First-principles data

r²SCAN+rVV10 predicts that Nb$_3$Te (110) on a CaTiO$_3$ (100) substrate (remark: this method failed a lab check: work of separation) has a work of separation of 2.30 J/m².
r²SCAN+rVV10 predicts that In (101) on a WS$_2$ (0001) substrate (remark: this method failed a lab check: work of separation) has a work of separation of 0.465 J/m².